Computed values

compound	space group	system	theory	remark	result
alpha-SnO	P4/nmm	-	r2SCAN+rVV10	the crystal is unstable	energy cost of O$_2$ loss 5.70 eV per molecule
yttrium iron scandium oxide YFeSc$_2$O$_6$	#7	-	r2SCAN+U	-	volumetric mass density 4.75 g/cm3; energy above the convex hull of competing phases 39 meV/atom
RbSb	P212121	(101) surface	r2SCAN+rVV10	-	surface energy 0.23 J/m^2
Bi3NiO6	P21/c	-	r2SCAN+U+rVV10	-	volumetric mass density 9.62 g/cm3